β-Si3N4(0001) with 6.0 NH2 and 6.0 NH per nm², reaction N-Ti(NMe2)3* + N2H4 → N-Ti(NMe2)2(NHNH2)* + HNMe2 (co-reactant's ligand exchange; following N-H* + Ti(NMe2)4 → N-Ti(NMe2)3* + HNMe2; the grafted Ti is bonded to one NH of the surface), 1.50 nm² cell by rev-vdW-DF2//r2SCAN+rVV10 (remark: not checked against measurements) -> ΔE_ads of the pre-reaction complex (negative when bound) -0.60 eV, E_rxn (non-interacting reactants to non-interacting products) -0.06 eV, reaction energy from separated reactants to separated products at the most favorable site found -0.36 eV, ΔE (separated reactants → adsorbed products, before desorption) 0.05 eV, energy of desorption of the volatile reaction product -0.11 eV
a-InZnO (In:Zn = 2:1), Zn atom (bonded to 5 O; 2.36 Å from the defect) at interstitial H (charge -1; as a hydroxyl; nearest metals Zn at 2.4 Å, Zn at 2.5 Å, Zn at 2.5 Å, Zn at 2.6 Å and In at 3.0 Å) by r²SCAN (remark: not checked against measurements; a learned potential made the glass; it may ionize in a larger cell; metals trap two of the electrons, and in HSE06 such forms are almost never as stable as charge +1; without the cell's charged background, about 0.2 eV higher per unit of positive charge; with the core hole its sign may differ) -> initial-state Zn 1s core-level binding energy shift relative to the Zn average in the defect-free film -0.20 eV, initial-state zinc 1s core-electron binding energy minus that of the same atom without the defect -0.01 eV
[Ag(CH₂N₅)(H₂O)](aq) + CH₂N₅⁻(aq) ⇌ [Ag(CH₂N₅)₂]⁻(aq) + H₂O, ligand, in any protonation state: 5-aminotetrazolate by DLPNO-CCSD(T)/CBS//B3LYP-D4 plus ωB97M-V/SMD solvation with no outer waters (remark: the same calculation in ωB97M-V/SMD missed its lab check; the method's mean absolute error on like measurements is 9.5 log units) -> log₁₀ K_bind (25 °C) 7.1
α-cristobalite SiO2(101) with 4.9 single silanols per nm², C atom (in CHCuO2; bonded to H, 2 O and Cu) of the adsorbed product of the step O-Cu(hfac)* + HCOOH → O-Cu(O2CH)* + Hhfac (earlier: Cu(hfac)2 binds at O-H and loses hfac as Hhfac), coverage 0.61 per nm² by r2SCAN ΔSCF on r2SCAN+rVV10 geometries (remark: not checked against measurements; the product may have lower forms) -> initial-state term of the C 1s core-level binding-energy shift relative to C with one H and 2 O neighbours in gaseous HCOOH 0.33 eV
MgO (Fm-3m), Mn on Mg's site, charge +2, spin 3/2, about Oh symmetry by DD-PBE0 on HSE06 geometries -> sum of Mg atomic spin populations 0.01 electrons, sum of Mn atomic spin populations 3.07 electrons, sum of O atomic spin populations -0.08 electrons
interstitial oxygen near the interfaces of SiO₂ with the two polar faces of GaN, 0.1 Å into the GaN from interface 1, the Ga face, (0001), of GaN against SiO2, bonded to 2 Si at charge 0, bonded to 2 Ga at charge -2, Fermi level at the VBM of GaN, against O2 molecules by HISS (remark: one site in one model; not checked against measurements) -> E_f (q = -1) 2.61 eV, E_f (q = -2) 5.28 eV
beta-Ga2O3 (C2/m), Hf on Ga's site next to a vacancy of O, on the Ga site with 6 O neighbours at a mean 2.00 Å and the O site with 3 Ga neighbours at a mean 1.87 Å, net spin 1 μB at charge +2 and 0 μB at charge +1, in a metastable form at charge +2 by HSE06 (remark: one charge is never the lowest (negative U); the pair isn't bound at some charges; such energies were too low in their lab check) -> photon energy of vertical emission on electron capture at charge +2, if radiative 1.23 eV, vertical photoionization energy for electron emission from charge state +1 3.98 eV
P adatom on Zr(0001) by GGA-PBEsol -> shortest interatomic distance to Zr at the top of the lowest hopping barrier 2.53 Å, Δz from the clean surface's topmost atom, at the saddle point of the hop with the lowest activation energy 1.81 Å, Hirshfeld spin moment (absolute value) of the diffusing adatom at the top of the lowest hopping barrier 0.00 μB